monoclinic KCu3Se2 (C2/m), electrons as charge carriers; HSE06 + spin-orbit coupling; absolute Seebeck coefficient S(T = 300 K) at doping level N = 1e+18 cm⁻³: -301 uV/K; absolute Seebeck coefficient S(T = 300 K) at doping level N = 1e+19 cm⁻³: -128 uV/K; absolute Seebeck coefficient S(T = 300 K) at doping level N = 1e+20 cm⁻³: -38 uV/K